Crystal	System	Theory	Si-Si distance at the transition state (a bond that the reaction forms, shorter of two) [Å]	Si-Si distance at the transition state (a bond that the reaction forms, longer of two) [Å]	Transition-state interatomic distance of the Si–Si bond broken in the reaction [angstrom]	Lower bound on ν$_{imag}$ at the transition state [cm⁻¹]
bare Si(111)-(2×2) surface with adatoms	reaction Si2H6(g) → SiH3* + SiH3* (dissociative adsorption; SiH3 goes to the Si adatom and SiH3 to the Si rest atom) at an adatom and the nearest rest atom (bare Si and bare Si), 1.54 nm² slab cell	r2SCAN+rVV10	2.86	2.86	2.49	185